Q: What does r²SCAN give for NaInS2 in I-42d?
A: The net magnetization is 0.00 μB/atom.

Task: estimate the r²SCAN+U result for Ca16GeV15O48 in P-1 (remark: the magnetic order is undecided).
Answer: net magnetization 0.19 μB/atom

Task: estimate the r²SCAN+rVV10 result for BaHf4S8 in R-3m.
Answer: net magnetization 0.00 μB/atom

Task: estimate the r²SCAN+U+rVV10 result for SrMn2F6 in P-31m (remark: the magnetic order is undecided).
Answer: net magnetization 1.11 μB/atom

Task: estimate the r²SCAN result for Sc5Pt4Ge6 in Immm.
Answer: net magnetization 0.00 μB/atom

Task: estimate the r²SCAN result for ordered HoGe0.75Si0.25 in Pmm2 (remark: 4f moments left out).
Answer: net magnetization 0.00 μB/atom

Q: What does r²SCAN+rVV10 give for ordered YTe0.2Se0.8 in R-3m?
A: The net magnetization is 0.00 μB/atom.

Q: What does r²SCAN+rVV10 give for BaSnO2 in P2_1/c?
A: The net magnetization is 0.00 μB/atom.

Task: estimate the HSE06 result for β-Y2Si2O7 in C2/m.
Answer: net magnetization 0.00 μB/atom

Task: estimate the r²SCAN+rVV10 result for Hg7Cd8PtSe8S8 in P1.
Answer: net magnetization 0.00 μB/atom

Q: What does r²SCAN give for HfZr26P27 in Fm-3m?
A: The net magnetization is 0.00 μB/atom.

Task: estimate the r²SCAN+U result for CoTe2O5 in Pbcn.
Answer: net magnetization 0.00 μB/atom

Q: What does r²SCAN give for Na2Rh12Sb7 in P-6?
A: The net magnetization is 0.00 μB/atom.

Q: What does r²SCAN give for YNbO2(TeO3)2 in Cmce?
A: The net magnetization is 0.00 μB/atom.

Task: estimate the vdW-DF3-opt2 result for Tl2SnAs2Se6 in P-3.
Answer: net magnetization 0.00 μB/atom

Q: What does HSE06 give for Ag2VO2(PO4) in C2/m?
A: The net magnetization is 0.00 μB/atom.